DFT results

crystal; case; theory; remark; result
C at the Σ5 (001) twist boundary in face-centred cubic Cu; area per solute atom of 0.64 nm²; r2SCAN; not checked against measurements; free surface segregation energy E_seg (bulk Cu interstitial reference, most stable site on either fracture surface, exothermic negative) -1.16 eV
C segregated to the coincidence interface between Cu(111) and Ru(0001); 0.72 nm² of interface per solute atom, supercell with 13:12 surface cells, rotation angle 16.1°, in-plane strains in Ru of -2.7% and -2.7%; r2SCAN; "not checked against measurements; an idealized interface, with no sites tried inside the Ru; the conductor would break within itself first"; free-surface segregation energy from an interstitial site in bulk Cu (negative if bound) (solute on the Ru fracture surface) -2.34 eV